{"formula": "In6P2As3Sb", "sg": "P1", "case": "neutral V(In) (site 3 of 6), supercell of 24 atoms", "xc": "r2SCAN", "calculated energy gap between occupied and unoccupied states [eV]": 0.000}